1. gas-phase dissociation AlH(NMe2)2⁺ → Al(NMe2)2⁺ + H: ωB97M-V//ωB97X-D3(BJ) (remark: not checked against measurements) fragmentation energy at 0 K 2.23 eV